Calculated properties

Within PBEsol, the (111) surface of CaF2-type NiSi$_2$ (12.6 Å thick layer) (remark: doubtful: it includes the strain energy of another functional's geometry) is found to have a specific surface energy of 1.2 J/m^2.
The (101) surface of ZnGa2S4 (I-42m) (14.0 Å film) was studied in MACE-MPA-0 (machine-learned potential), where its specific surface energy equals 0.4 J/m^2.
The (11$\bar{2}$0) surface of CuZnS$_2$ (P3m1) (3.7 Å thick layer) was studied in PET-OMat-S (machine-learned potential), where its specific surface energy equals 0.3 J/m^2.
In substituting for Si (next to 1 Ge and 3 Si) in GeSi3 (P-6m2) (1 in 24) was studied in PBEsol, where its substitution energy equals 1.0 eV.
Within PBEsol, Ti$_3$Co$_3$SiGe$_2$ (P$\bar{6}$) is found to have a volume per atom of 13 Å^3/atom.
Within BLYP, V$_\text{S}^{0}$ (site 1 of 2) in a sheet of ordered ZrSSe$_{0.5}$Te$_{0.5}$ (36-atom simulation cell) is found to have a calculated width of the largest electronic gap close to E$_F$ of 0.492 eV and a calculated energy of the lowest unoccupied state relative to the highest occupied state of 0.000 eV.
V$_\text{O}^{0}$ (next to 1 Cd, 1 Mg and 2 Sn) in Mg$_2$CdSnO$_4$ (Pm) (32-atom simulation cell, with respect to the elemental phases) was studied in r2SCAN+D3(BJ) (remark: doubtful: it includes the strain energy of another functional's geometry), where its energy of formation equals 3.4 eV.
Within PBEsol, TaIrSi$_2$ (Pmn2$_1$) (remark: doubtful: it includes the strain energy of another functional's geometry) is found to have an enthalpy of formation of -0.5 eV atom⁻¹.
A two-dimensional structure of ordered BiSbSe$_{0.5}$Te$_{2.5}$ was studied in SCAN, where its electron affinity χ equals 4.6 eV.
Within PET-OMat-S (machine-learned potential), Li$_6$VBr$_8$ (Fm$\bar{3}$m) is found to have a Voigt–Reuss–Hill shear modulus of 13.47 GPa, an aggregate Young's modulus Y (VRH) of 33.74 GPa, a C$_{11}$ of 37.16 GPa, a C$_{12}$ of 15.49 GPa, a C$_{44}$ of 15.58 GPa and a largest normal-mode wavenumber at the simulation cell's Brillouin-zone center of 342.7 cm⁻¹.
SrCaCrReO$_6$ (F$\bar{4}$3m) was studied in PW91 (remark: doubtful), where its net magnetization equals 0.1 Bohr magnetons per atom.
Within PBE, Bi$_\text{Te}$ in ordered MgS$_{0.5}$Te$_{0.5}$ (Cm) (at a (11$\bar{2}$0) biaxial strain of +2.4% (ordered structure's axes), site fraction 1/8) is found to have a unit-cell edge length a of 7.654 Å, a cell length b of 4.184 Å, a unit cell dimension c of 7.187 Å, an average nearest-neighbor distance at the 4-coordinate dopant site of 2.847 Å and a ΔV/V (per-atom volumes) of -1.008 %.
Mg$_2$MnB$_6$ (C2/m) was studied in PET-OMat-S (machine-learned potential), where its bulk modulus B$_0$ equals 224 GPa.
V$_\text{P}^{0}$ in Al$_2$NP (P3m1) (36-atom simulation cell, with respect to the elemental phases) was studied in MACE-MPA-0 (machine-learned potential), where its energy of formation equals 1.7 eV.
Within PBE, cubic SrTiO$_3$ (Pm$\bar{3}$m) is found to have a calculated bandgap energy of 1.8 eV. Experiment gives it a band gap of 3.2 eV (bulk).
Within r2SCAN, Co$_\text{Si}^{0}$ in Co$_2$ZrSi$_2$ (I4/mmm) (25-atom simulation cell, with respect to the elemental phases) is found to have an energy of formation of 2.4 eV.